Calculated properties

Task: estimate the MACE-MPA-0 (machine-learned potential) result for HfSiN2O (Cm).
Answer: formation energy -1.88 eV per atom

Task: estimate the SevenNet-0 (machine-learned potential) result for Al7Mo6 (#166).
Answer: formation energy -0.18 eV per atom

Q: What does r²SCAN+rVV10 give for Bi2Cd3S2Cl8 (#12) (remark: doubtful: it includes the strain energy of another functional's geometry)?
A: The formation energy is -1.10 eV per atom.

Task: estimate the SCAN result for ZrSi2O6 (#21) (remark: doubtful: it includes the strain energy of another functional's geometry).
Answer: formation energy -3.20 eV per atom

Q: What does rSCAN give for Ni3Pt2Ru3 (#99) (remark: doubtful: it includes the strain energy of another functional's geometry)?
A: The formation energy is 0.04 eV per atom.

Task: estimate the GGA-PBE result for Ca2AsF (R-3m).
Answer: formation energy -1.97 eV per atom

Task: estimate the WC result for PbCoAg2 (#225) (remark: not the ground state; doubtful: it includes the strain energy of another functional's geometry).
Answer: formation energy 0.52 eV per atom

Task: estimate the GGA-PBEsol result for cesium thallium trichloride (#225).
Answer: formation energy -1.36 eV per atom

Q: What does GGA-PBEsol give for ZrTe (Fm-3m)?
A: The formation energy is -0.57 eV per atom.

Task: estimate the PET-OMat-S (machine-learned potential) result for GaAl5P3As3 (P3m1).
Answer: formation energy -0.51 eV per atom

Q: What does r²SCAN give for trimagnesium diantimonide (#224)?
A: The formation energy is -0.38 eV per atom.
As measured, Mg3Sb2 (P-3m1) has a formation enthalpy of -68 kcal/mol.

Task: estimate the GGA-PBE result for Zn2AuGe2 (#37).
Answer: formation energy 0.07 eV per atom

Q: What does GGA-PBE give for YSi2VO8 (I-4m2)?
A: The formation energy is -2.54 eV per atom.

Q: What does MACE-MPA-0 (machine-learned potential) give for Al4CaMgO8 (#216)?
A: The formation energy is -3.08 eV per atom.

Q: What does PET-MAD-S 1.6 (machine-learned potential) give for Ga3Sc2YN6 (#156)?
A: The formation energy is -1.11 eV per atom.

Task: estimate the PBE+D3(BJ) result for ordered CrSe0.25Te0.75 (#99) (remark: not the ground state).
Answer: formation energy -0.02 eV per atom

Q: What does LAK give for ordered Cd0.25Zn0.75O (#115)?
A: The formation energy is -1.67 eV per atom.

Task: estimate the PW91 result for Fe13Co3 (P4/mmm) (remark: doubtful: it includes the strain energy of another functional's geometry).
Answer: formation energy -0.03 eV per atom

Q: What does GGA-PBEsol give for Ni5Pd (#155) (in the ferromagnetic phase) (remark: doubtful: it includes the strain energy of another functional's geometry)?
A: The formation energy is 0.08 eV per atom.

Task: estimate the PBE+D3(BJ) result for ZrPb2GeO6 (#38) (Amm2-type order, 50% pairs of dissimilar atoms).
Answer: formation energy -1.97 eV per atom

Q: What does PET-OMat-S (machine-learned potential) give for Zn3Cd3S5Te (#156)?
A: The formation energy is -0.63 eV per atom.

Task: estimate the rev-vdW-DF2 result for Al4YScN6 (#8).
Answer: formation energy -1.67 eV per atom

Q: What does r²SCAN give for ZrSi7C8 (#6)?
A: The formation energy is -0.24 eV per atom.

Q: What does PET-MAD-S 1.6 (machine-learned potential) give for lithium gallium sulfide (#38)?
A: The formation energy is -1.11 eV per atom.